Calculated properties

gas-phase dissociation Fe(CO)3(NMe3)⁺ → Fe(CO)2(NMe3)⁺ + CO
functional: ωB97M-V//ωB97X-D3(BJ)
remark: not checked against measurements; far from the other functionals; a ground state's spin is unsure
dissociation energy at 0 K: 0.96 eV

gas-phase dissociation RuCpH(CO)2⁺ → RuCp(CO)2 + H⁺
functional: ωB97M-V//ωB97X-D3(BJ)
remark: not checked against measurements
dissociation energy at 0 K: 8.89 eV

removal of one neutral OH fragment from the free Hf(OH)3⁻ ion to leave Hf(OH)2⁻
functional: ωB97M-V//ωB97X-D3(BJ)
remark: not checked against measurements
dissociation energy at 0 K: 5.67 eV

the gas-phase dissociation Fe(OH)(Me-amd)⁺ → Fe(OH)⁺ + Me-amd, Me-amd: N,N'-dimethylacetamidinato
functional: ωB97M-V//ωB97X-D3(BJ)
remark: not checked against measurements
dissociation energy at 0 K: 4.37 eV

formation of the Cl⁺ fragment ion from gaseous YCl2Br⁺ by neutral loss of YClBr
functional: ωB97M-V//ωB97X-D3(BJ)
remark: not checked against measurements
dissociation energy at 0 K: 8.17 eV

gas-phase dissociation BMe2(OSiH3)⁺ → BMe2⁺ + SiH3O
functional: ωB97M-V//ωB97X-D3(BJ)
remark: not checked against measurements
dissociation energy at 0 K: 2.86 eV

the gas-phase dissociation SiF(OMe)⁻ → SiF + OCH3⁻
functional: ωB97M-V//ωB97X-D3(BJ)
remark: not checked against measurements; the ion is at best metastable
dissociation energy at 0 K: 3.41 eV

gas-phase fragmentation of the SiOCl(OH)⁻ anion to O⁻ and neutral SiCl(OH)
functional: ωB97M-V//ωB97X-D3(BJ)
remark: not checked against measurements
dissociation energy at 0 K: 5.10 eV

the gas-phase dissociation Te(SiH3)Cl⁻ → TeCl⁻ + SiH3
functional: ωB97M-V//ωB97X-D3(BJ)
remark: not checked against measurements
dissociation energy at 0 K: 2.11 eV

formation of the S⁺ fragment ion from gaseous ReS2⁺ by neutral loss of ReS
functional: ωB97M-V//ωB97X-D3(BJ)
remark: not checked against measurements; a ground state's spin is unsure
dissociation energy at 0 K: 6.90 eV

gas-phase dissociation AlMe(OH)⁺ → Al(OH)⁺ + CH3
functional: ωB97M-V//ωB97X-D3(BJ)
remark: not checked against measurements
dissociation energy at 0 K: 3.88 eV

gas-phase dissociation Ru(EtCp)Et(CO)⁺ → Ru(EtCp)Et⁺ + CO
functional: ωB97M-V//ωB97X-D3(BJ)
remark: not checked against measurements
dissociation energy at 0 K: 1.52 eV